Simulation summary

Q: What does r2SCAN+rVV10 give for the ligand transfer F* + BCl3 → Cl* + BFCl2, which hands Cl to a top Sn atom (originally bonded to 6 F) on SnF4(001) (lateral cell area of 1.65 nm²)?
A: The QTAIM charge of the reacting Sn atom in the transition state is 2.84 e, the QTAIM charge of the reacting F atom in the transition state is -0.75 e, the QTAIM charge of the reacting B atom in the transition state is 2.15 e and the QTAIM charge of the reacting Cl atom in the transition state is -0.65 e.

Q: What does r2SCAN+rVV10 give for the etch step *SnF + *O + HF(g) + H2O(g) → *SnF-F + *O-H + H2O(g) (HF splitting its H-F bond over SnF and O, with H2O as the proton's relay) on fluorinated rutile SnO2(110), with 4.7 terminal F and 4.7 bridging F per nm² (1.29 nm² cell) (remark: sensitive to the slab's thickness; the saddle covers only a later part of the step)?
A: The QTAIM charge of the reacting Sn atom in the transition state is 2.66 e and the QTAIM charge of the reacting F atom in the transition state is -0.71 e.

Task: estimate the r2SCAN+rVV10 result for the reaction O-H* + SnCl4 → O-SnCl3* + HCl on amorphous SiO2 with 4.1 OH/nm² (lateral cell area: 1.45 nm²) (remark: one patch of a glass that a learned potential made; the slab has a lower form).
Answer: Bader net atomic charge of the reacting Sn at the saddle point 2.20 e and Bader net atomic charge of the reacting Cl at the saddle point -0.63 e

Q: What does r2SCAN+rVV10 give for the reaction O-SnMe3* + H2O → O-SnMe2(OH)* + CH4 (co-reactant's ligand exchange; following O-H* + SnMe4 → O-SnMe3* + CH4; the grafted Sn is bonded to one O of the surface) on amorphous InGaZnO4 with 6.9 OH per nm² (1.16 nm² cell) (remark: one patch of a glass that a learned potential made)?
A: The Bader net atomic charge on the reacting Sn atom, transition state is 1.95 e, the Bader net atomic charge on the reacting C atom, transition state is -0.45 e, the Bader net atomic charge on the reacting O atom, transition state is -1.27 e and the Bader net atomic charge on the reacting H atom, transition state is 0.49 e.

Task: estimate the r2SCAN+rVV10 result for the etch step (*N)2SnF2 + HF(g) → (*N)SnF3···*NH (HF adding across the Sn-N back bond; once the site has reacted with 1 HF; Sn in place of the reacting Si atom; the site also has a dative bond to *NH2) on NH2/NH-terminated β-Si3N4(0001) (6.0 NH2/nm², 6.0 NH/nm²) (periodic slab with a lateral area of 1.50 nm²) (remark: charges from the smooth valence density).
Answer: partial charge (Bader) on the reacting tin at the transition state 2.45 e, partial charge (Bader) on the reacting nitrogen at the transition state -2.04 e, partial charge (Bader) on the reacting fluorine at the transition state -0.78 e and partial charge (Bader) on the reacting hydrogen at the transition state 0.61 e